Zr9Sc4S24 (C2/m) / r²SCAN+rVV10 / Debye mean of the sound speeds 2.75 km/s / highest sound speed in any direction 6.28 km/s / lowest sound speed in any direction 1.73 km/s / acoustic impedance of a polycrystal 16.1 MRayl / least lattice thermal conductivity at 300 K by Cahill's model 0.65 W/(m K)